Simulation summary

r²SCAN on HSE06 geometries predicts that Na replacing Hf in monoclinic hafnium dioxide in P21/c (charge -2, spin 1/2, about C1 symmetry, nucleus: Na with 7 O at 2.20 to 2.45 Å, part of the defect, 2.36 Å from the atom with the most spin) (remark: this charge is never the stable one) has a ²³Na NQCC of 3.46 MHz and a spin density integrated over the atom's Voronoi cell of 0.009 electrons.
HSE06 predicts that Na on Ga's site in β-Ga2O3 in C2/m (charge -1, spin 1/2, on the Ga site with 6 O at a mean 2.00 Å, about C1 symmetry, nucleus: Na with 6 O at 2.11 to 2.28 Å, part of the defect, 2.28 Å from the atom with the most spin) has a ²³Na NQCC of 4.25 MHz, an EFG asymmetry (Vxx − Vyy)/Vzz of 0.73, a spin density integrated over the atom's Voronoi cell of 0.003 electrons and an atomic p spin population ρp (PAW sphere) of 0.001 electrons.